Simulation summary

LaAgGeTe3 (P21/m) / r²SCAN+rVV10 / energy above the convex hull: 63 meV per atom / energy of cohesion: 3.95 eV/atom / mass density: 6.63 g/cm3 / E_form (SOC): -0.783 eV/atom
orthorhombic ScSrF5 (No. 71) / r²SCAN / energy above the convex hull: 61 meV per atom / energy of cohesion: 5.67 eV/atom / mass density: 3.09 g/cm3